GAM run on La2YO3 (P-3m1), (0001) in-plane biaxial strain of +2.4% finished: density of states within about 0.2 eV of the Fermi level = 0.567 states/eV per atom, energy relative to the unstrained cell = 8.526 meV/atom, mean in-plane stress, positive in tension = 4.113 GPa
PBEsol run on Ti3TaIn2 (P4/mmm), at 7.5 GPa finished: density of states within about 0.2 eV of the Fermi level = 0.668 states/eV per atom
PBEsol run on cobalt monosilicide (CoSi) (Immm), keeping the RuSi lattice finished: density of states within about 0.2 eV of the Fermi level = 0.737 states/eV per atom, mean Fermi velocity = 2.607 10⁵ m/s, spin polarisation near the Fermi level = -12.05 %, largest spin moment on one atom = 0.211 μB
r²SCAN run on PbHg4S3Se2 (C2/m) finished: density of states within about 0.2 eV of the Fermi level = 0.099 states/eV per atom